Within r2SCAN, for the best-conducting or the mean polarisation, KBaNb₂O₆ (Fm3̄m) is found to have a lowest plasmon energy for the most conductive or the average polarisation of 1.76 eV.
gold(I) sulfide (Pbcm) (temperature: 300, carriers: holes, doping: 19) was studied in r2SCAN's bands with HSE06's correction to the gap (with spin-orbit coupling), where its theoretical band gap with SOC equals 1.96 eV.
anti-Ruddlesden–Popper Ba<sub>4</sub>As<sub>2</sub>O (I4/mmm) was studied in r2SCAN, averaged at 300 K, where its average hole effective mass equals 0.48 m0.
Within r2SCAN+rVV10, K<sub>2</sub>TiH<sub>6</sub> (P-62m) is found to have a magnetization M of 0.00 μB per atom.